Simulation summary

According to r2SCAN+rVV10, the MgB$_2$(0001) [P6/mmm]/ZnGeN$_2$(100) [Pna2$_1$] interface has a shortest film–substrate distance of 1.59 Å and a potential step due to the interface dipole of 1.65 eV.
At the r2SCAN+rVV10 level, the Ra(100) [Im$\bar{3}$m]/Ga$_2$O$_3$(01$\bar{1}$2) [R$\bar{3}$c] interface shows a shortest film–substrate distance of 2.60 Å and a potential step due to the interface dipole of -1.69 eV.
According to HSE06, F-43m BeTe(110) on P-4m2 AlInAs2(100) [zincblende (110)], fit 3 (remark: this method missed its lab check) has a valence band offset E$_v$(BeTe) − E$_v$(AlInAs$_2$) of -0.24 eV and a conduction band offset E$_c$(BeTe) − E$_c$(AlInAs$_2$) of 0.72 eV.
At the r2SCAN+rVV10 level, the Co$_2$MnAl(100) [Fm$\bar{3}$m]/InGaN$_2$(100) [Pmc2$_1$] [wurtzite (11-20)] interface shows a shortest film–substrate distance of 1.91 Å and a potential step due to the interface dipole of -0.67 eV.
According to r²SCAN, Zr$_3$In on an AlGaN$_2$(000$\bar{1}$) substrate has an interfacial energy of -1.66 J/m^2.
At the r2SCAN+rVV10 level, the Si-ended La$_2$SiO$_5$(010)–Al(111) interface shows an interface distance d$_{int}$ of 2.08 Å.
At the r²SCAN level, a crystalline WZrN$_2$ gate electrode on amorphous ZrO$_2$, with 4.5 O/nm² at the interface (remark: a learned potential made the glass; this method failed its lab check) shows an effective work function (EWF) of 4.043 eV.
According to r2SCAN+rVV10, I4/mcm Mo5Si3(100) on C2/m Sc2Si2O7(010) (remark: this method failed a lab check: work of separation) has a work of interfacial separation of 2.01 J/m^2.
At the r2SCAN+rVV10 level, the Ti$_2$N(111)–Sb(0001) interface shows an interface distance d$_{int}$ of 2.23 Å.
At the r2SCAN+rVV10 level, the PtSb(10$\bar{1}$0) [P6$_3$/mmc]/SrTiO$_3$(100) [Pm$\bar{3}$m] interface shows a shortest film–substrate distance of 2.08 Å and a potential step due to the interface dipole of 0.50 eV.
According to r²SCAN, Na on a 6H-SiC(0001) substrate has an interfacial energy of 1.94 J/m^2.
At the r²SCAN level, a Tc$_3$Nb gate electrode on amorphous Al$_2$O$_3$ (remark: a learned potential made the glass; this method failed a lab check: effective work function on HfO₂) shows an effective work function (EWF) of 4.057 eV.